DFT results

Crystal, Space group, Case, Method, Total spin moment ms of the cell [Bohr magnetons], Largest local spin magnetic moment μ_spin [Bohr magnetons]
ilmenite-type ZnGeO3, R-3, "substitutional Nb on the Ge site, sublattice concentration 1/8", rSCAN, 0.926, 0.740